2H-WSe2, Ge on the W site
functional: HSE06 hybrid DFT
lower limit of the stable charge states: -2 e

diamond cubic Si (Fd-3m, No. 227), substitutional Zr
functional: DD-RSH-CAM
lower limit of the stable charge states: 0.00 e

t-ZrO2, Si interstitial
functional: HSE06 hybrid DFT
remark: a further charge may be stable; a lower state may be missing; the guest may have taken a host atom's site; this method missed its lab check
lower limit of the stable charge states: 0.00 e

zinc-blende GaP (F-43m), interstitial Ti
functional: HSE06 hybrid DFT
remark: a lower state may be missing; this method missed its lab check
lower limit of the stable charge states: 0.00 e

rutile (TiO2), Ru on the Ti site
functional: HSE06 hybrid DFT
lower limit of the stable charge states: -2 e

cubic ZnTe, Cu interstitial
functional: DD-RSH-CAM
remark: a lower state may be missing; the guest may have taken a host atom's site; a further charge may be stable; this method missed its lab check
lower limit of the stable charge states: -1 e

zinc-blende Ge0.5Si0.5, Nb on the Si site
functional: r2SCAN with HSE06 band edges
lower limit of the stable charge states: -1 e

rhombohedral GeTe, Re on the Ge site
functional: HSE06 hybrid DFT
remark: this method missed its lab check
lower limit of the stable charge states: -1 e

2H-MoS2 (P63/mmc), Ca on Mo's site
functional: DD-RSH-CAM
remark: a further charge may be stable; the carriers may be the host's own
lower limit of the stable charge states: -2 e

ordered ZnSe0.25S0.75 (P-43m, No. 215), As on the Se site, an ordered alloy
functional: DD-RSH-CAM
remark: this method missed its lab check
lower limit of the stable charge states: -1 e

3C-SiC (F-43m), Cu on C's site
functional: HSE06 hybrid DFT
remark: a further charge may be stable; a lower state may be missing; this method missed its lab check
lower limit of the stable charge states: 0.00 e

Cu2O (Pn-3m), In on Cu's site
functional: r2SCAN with HSE06 band edges
remark: a further charge may be stable
lower limit of the stable charge states: 0.00 e

B-Ta2O5 (C2/c), interstitial Fe
functional: HSE06 hybrid DFT
remark: a lower state may be missing; a further charge may be stable; this method missed its lab check
lower limit of the stable charge states: 0.00 e

ordered Hf0.5Zr0.5O2 (Cmmm, No. 65), Y on the Zr site
functional: DD-RSH-CAM
remark: a lower state may be missing; a further charge may be stable; this method missed its lab check
lower limit of the stable charge states: -1 e

monoclinic HfO2 (P2_1/c, No. 14), Rh on the Hf site
functional: HSE06 hybrid DFT
lower limit of the stable charge states: -3 e

B4C (Cm, No. 8), Fe interstitial
functional: HSE06 hybrid DFT
remark: a lower state may be missing; a charge may not be stable; this method missed its lab check
lower limit of the stable charge states: -2 e

GeSi3 (P-4m2), Na on Ge's site, an ordered alloy
functional: HSE06 hybrid DFT
remark: a charge may not be stable; a further charge may be stable; this method missed its lab check
lower limit of the stable charge states: -1 e

alpha-BeO, Zn interstitial
functional: r2SCAN with HSE06 band edges
remark: a lower state may be missing; a further charge may be stable
lower limit of the stable charge states: -4 e

zinc-blende BP, Ta interstitial
functional: r2SCAN with HSE06 band edges
remark: a lower state may be missing
lower limit of the stable charge states: -1 e

α-AlF3, Cu interstitial
functional: DD-RSH-CAM
remark: a lower state may be missing; a further charge may be stable; this method missed its lab check
lower limit of the stable charge states: -1 e

alpha-Ga2O3 (R-3c), Mg on Ga's site
functional: DD-RSH-CAM
remark: this method missed its lab check
lower limit of the stable charge states: -1 e

zinc-blende GaSb (F-43m, No. 216), Hf on the Ga site
functional: r2SCAN+rVV10 with HSE06 band edges
remark: a charge may not be stable; this method missed its lab check
lower limit of the stable charge states: -1 e

zinc-blende GaAs, Pd on the Ga site
functional: r2SCAN with HSE06 band edges
remark: a charge may not be stable; a further charge may be stable
lower limit of the stable charge states: -2 e

α-SnO (P4/nmm, No. 129), Ru interstitial
functional: HSE06 hybrid DFT
remark: a lower state may be missing; this method missed its lab check
lower limit of the stable charge states: 0.00 e

bixbyite In2O3, Au interstitial
functional: DD-RSH-CAM
remark: a lower state may be missing; a further charge may be stable; this method missed its lab check
lower limit of the stable charge states: 0.00 e

diamond (C), Cr interstitial
functional: DD-RSH-CAM
remark: a lower state may be missing; a charge may not be stable; this method missed its lab check
lower limit of the stable charge states: -2 e

gamma-InSe, Sn on the Se site, on the 3a site with 3 In neighbours at a mean 2.65 Å
functional: r2SCAN+rVV10 with HSE06 band edges
remark: a further charge may be stable; a charge may not be stable
lower limit of the stable charge states: -2 e

ScAl7N8 (Cm), Fe on Sc's site, an ordered alloy
functional: r2SCAN with HSE06 band edges
remark: this method missed its lab check
lower limit of the stable charge states: -1 e

WO3 (P2_1/c, No. 14), Ru on the W site
functional: HSE06 hybrid DFT
remark: a charge may not be stable; a lower state may be missing
lower limit of the stable charge states: -4 e

sinoite (Si2ON2), vanadium on the Si site
functional: r2SCAN with HSE06 band edges
remark: a further charge may be stable; a charge may not be stable; the carriers may be the host's own; this method missed its lab check
lower limit of the stable charge states: -2 e

rhombohedral Sb2Te3 (R-3m), C on Sb's site
functional: r2SCAN+rVV10 with HSE06 band edges
remark: this method missed its lab check
lower limit of the stable charge states: -1 e

As2Se3 (C2/m, No. 12), Si interstitial
functional: r2SCAN+rVV10 with HSE06 band edges
remark: a further charge may be stable; a lower state may be missing; this method missed its lab check
lower limit of the stable charge states: 0.00 e